hafnium titanium rhodium arsenide (HfTiRh2As2) [P-4m2]
functional: r2SCAN+rVV10
ΔH_mix relative to TiRhAs (F-43m) and HfRhAs (F-43m): 8.362 meV/atom